First-principles data

PtTe, sheet, two layers, turned 180°, Te over Pt by DFT (LDA) -> workfunction 4.73 eV
InS, sheet, two layers, turned 180°, S over In by BLYP -> CBM depth below vacuum 4.51 eV